Calculated properties

Ti6Nb3NiPd2 [#65] was studied in optB88-vdW (remark: doubtful: it includes the strain energy of another functional's geometry), where its enthalpy of mixing ΔH_mix from the P4/mmm end members Ti2NbPd and Ti2NbNi equals 6.789 meV atom⁻¹.